Calculated properties

formula; symmetry; case; functional; calculated energy band gap [eV]
CsRb3P2F10; Pmm2; -; BEEF-vdW; 4.6
Mn4FeNi3; Pmmm; uniaxial strain ε = +2% along [010]; DFT (r2SCAN); 0.0
O; P42/mnm; under 1.5 GPa pressure; r²SCAN+D3(BJ); 1.5
Al5P4Sb; R3m; +1.5% uniaxial strain along [0001]; hybrid DFT (HSE06); 0.5
Y3Al3Ta2O14; C2; -; DFT (LDA); 3.4
Sc5Rh4Cu; P4/mmm; [100]–[001] shear strain: +4.5%; DFT (r2SCAN); 0.0
Mo4Co3Ir3; P3m1; -; DFT-PBEsol; 0.0
Y4Pt3Ga; Pmm2; -; DFT-PBEsol; 0.0
YZnPSe; R-3m; -; PBE0; 2.2
Ta3NbO10; Cm; biaxially strained by +1.6% in the (001) plane; GW (G₀W₀@r²SCAN); 3.1
FeCoSi; Pnma; under 5 GPa pressure; DFT-PBEsol; 0.0
InO; Immm; -; HSE12s; 1.8
Tl4SSe; C2/m; -; HSE03; 0.0
C12H18Cd2Cl4N6Se2; P-1; -; B3PW91; 4.0
C6H14N4O4S2; P-1; at 0.5 GPa; HSE06+D3; 3.6
C6H8N2O2; P21/c; -; HSE06+D3(BJ); 3.1